Q: What does r2SCAN give for B_i at the Frank partial (vacancy type) in Si [Fd-3m] (Burgers vector 1/3⟨111⟩, line along ⟨110⟩, fault plane (111), core structure: 5/7 ring, with every atom fourfold, one defect per 15.4 Å of line) (remark: this method missed its lab check)?
A: The segregation energy to the dislocation with E_F at VBM + 0.15 eV, sign chosen so that positive means attraction is 2.00 eV and the segregation energy to the dislocation with E_F at VBM + 0.54 eV, sign chosen so that positive means attraction is 2.60 eV.